Simulation summary

## isolated system of one neutral beryllium atom and one neutral yttrium atom, lowest state found, E(AB) − E(A) − E(B)
scalar-relativistic PBE0 results
remark: not checked against measurements
interaction energy (0.1 Å apart): 10729.8 eV
interaction energy (0.125 Å apart): 7410.3 eV
interaction energy (0.15 Å apart): 5354.0 eV
interaction energy (0.2 Å apart): 3100.5 eV
interaction energy (0.25 Å apart): 2002.3 eV
interaction energy (0.3 Å apart): 1384.2 eV

## gas-phase oxidative addition Ru(C2H5)Cp(CO) + CH3CH2I → Ru(C2H5)2CpI(CO)
transition-state theory with Eckart tunneling on PBE0-D3(BJ)//ωB97X-D3(BJ) results
remark: the same calculation in ωB97M-V missed its lab check on rates; may be far slower at low pressure; backside and radical paths weren't searched
log10 of the rate constant in cm³ molecule⁻¹ s⁻¹ (100 °C, high-pressure limit): -29.1
log10 of the rate constant in cm³ molecule⁻¹ s⁻¹ (200 °C, high-pressure limit): -26.3
log10 of the rate constant in cm³ molecule⁻¹ s⁻¹ (300 °C, high-pressure limit): -24.3
log10 of the rate constant in cm³ molecule⁻¹ s⁻¹ (400 °C, high-pressure limit): -23.0

## gas-phase reaction Hf(CF3)Cl3 → Hf(CF3)Cl2 + Cl
CCSD(T)//PBE0-D3(BJ) results
remark: not checked against measurements; a species has a lower, rearranged form
bond dissociation enthalpy at 298 K: 520.0 kJ/mol

## ScF3(100) at its fivefold site, reaction Sc* + 3 F* + NH3(g) → Sc vacancy + ScF3(NH3)(g) at a top Sc atom (originally bonded to 5 F), 1.62 nm² cell
r2SCAN+rVV10 results
remark: not checked against measurements; the vacancy's form may be peculiar to r2SCAN+rVV10
overall reaction energy per atom removed: 3.90 eV

## gas-phase dissociative electron attachment e⁻ + Cu(acac)(OH2) → Cu(acac)⁻ + H2O, acac: acetylacetonato
B2GP-PLYP-D3(BJ)//ωB97X-D3(BJ) results
remark: not checked against measurements
thermochemical threshold energy at 0 K: 0.42 eV

## cyclo-C(CCH<sub>3</sub>)CCHCHCH adsorption structure on NiAl(110) with Al/Ni surface termination
rev-vdW-DF2 results
net Bader charge on the adsorbate: -1.71 e
work function change on adsorption (one adsorbate per 0.94 nm²): -0.51 eV
highest harmonic wavenumber of the adsorbate: 3128 cm-1

## gas-phase ion-pair formation e⁻ + SiHMe2Cl → SiHMeCl⁺ + CH3⁻ + e⁻
CCSD(T)//ωB97X-D3(BJ) results
remark: not checked against measurements
thermochemical threshold energy at 0 K: 11.12 eV

## adsorbate-free Rh(111), C atom (in C2H6In; bonded to 3 H and In; one of 2 alike) of the adsorbed product of the step InMe3 → InMe2* + Me*, 1.01 nm⁻² coverage
PBEsol ΔSCF on r2SCAN+rVV10 geometries results
remark: its lab check passed, but had no case like this; the product may have lower forms
core-level C 1s binding energy (from the Fermi level, calibrated to one measured line): 282.88 eV